Calculated properties

TASK run on V_O–N complex near the a-HfO2/a-In2O3 interface, depth in a-In2O3 = 2.4 Å, relative to interface 1 (remark: one site in one model; the glass itself may hold the carrier; includes a wider rearrangement of the stack; the same calculation in HSE06 missed its lab check) finished: (+4/+2) charge transition level above the VBM of amorphous In2O3 = 1.17 eV, (+2/-1) charge transition level above the VBM of amorphous In2O3 = 1.26 eV